First-principles data

Q: What does rev-vdW-DF2 give for HCOO adsorbed on Ru(10-15) precovered with 1.8 (EtCp) per nm² (1.69 nm² cell)?
A: The shortest O-Ru distance (adsorbate O, surface Ru) is 2.09 Å, the longest O–C bond in the adsorbed species is 1.27 Å and the C–H bond length in the adsorbate is 1.11 Å.